First-principles data

With r2SCAN+U, we obtain for Li2WF6 (P-31m, #162) a volumetric mass density of 5.39 g cm⁻³ and a signed distance to the hull of all other phases (positive above) of -42 meV/atom. With r2SCAN+rVV10, we obtain for SnSb2Te4 (R-3m, #166) (no spin) a volumetric mass density of 6.37 g cm⁻³ and an atomisation energy per atom of 2.90 eV atom⁻¹. In the lab, SnSb2Te4 (trigonal, R-3m) shows a density of 6.493 g/cm³ (calculated from lattice parameters). Calculations on Pr2Pd21P6 (Fm-3m, #225) with r2SCAN yield a volumetric mass density of 9.94 g cm⁻³, a signed distance to the hull of all other phases (positive above) of -32 meV/atom and a N(EF) of 0.28 per eV per atom. With r2SCAN+U, we obtain for NaGdTi2O6 (Pmn21, #31) a volumetric mass density of 5.55 g cm⁻³ and a signed distance to the hull of all other phases (positive above) of 26 meV/atom. With r2SCAN, we obtain for Sc6O5 (C2/m, #12) a volumetric mass density of 4.37 g cm⁻³, a signed distance to the hull of all other phases (positive above) of 72 meV/atom, an atomisation energy per atom of 6.34 eV atom⁻¹ and a N(EF) of 0.47 per eV per atom. With r2SCAN, we obtain for MgFe47Ge16 (I4/mmm, #139) a volumetric mass density of 7.98 g cm⁻³, a signed distance to the hull of all other phases (positive above) of 20 meV/atom, an atomisation energy per atom of 4.48 eV atom⁻¹ and a N(EF) of 0.40 per eV per atom. Calculations on Ge2SiAs3 (C2/m, #12) with optB86b-vdW yield a volumetric mass density of 4.74 g cm⁻³ and a signed distance to the hull of all other phases (positive above) of 5 meV/atom. Calculations on antiperovskite Co3ZnN with r2SCAN yield a volumetric mass density of 8.27 g cm⁻³, a signed distance to the hull of all other phases (positive above) of -24 meV/atom, an atomisation energy per atom of 4.14 eV atom⁻¹ and a N(EF) of 0.50 per eV per atom. Calculations on CaPd4Au8 (I4/mmm, #139) with r2SCAN yield a volumetric mass density of 14.36 g cm⁻³, a signed distance to the hull of all other phases (positive above) of 32 meV/atom, an atomisation energy per atom of 3.79 eV atom⁻¹ and a N(EF) of 0.34 per eV per atom. Calculations on iron diantimonide (Pnnm, #58) with r2SCAN+rVV10 yield a volumetric mass density of 7.98 g cm⁻³, an atomisation energy per atom of 3.45 eV atom⁻¹ and a N(EF) of 0.289 per eV per atom. In the lab, FeSb2 (Pnnm) shows a density of 8.27 g/cm³ (marcasite, from X-ray cell). With rev-vdW-DF2, we obtain for NbSe5 (Cmcm, #63) a volumetric mass density of 5.44 g cm⁻³, a signed distance to the hull of all other phases (positive above) of 48 meV/atom and a N(EF) of 0.28 per eV per atom. Calculations on Sc6Ga2O (P21/c, #14) with r2SCAN yield a volumetric mass density of 4.12 g cm⁻³, a signed distance to the hull of all other phases (positive above) of 56 meV/atom, an atomisation energy per atom of 4.67 eV atom⁻¹ and a N(EF) of 0.65 per eV per atom.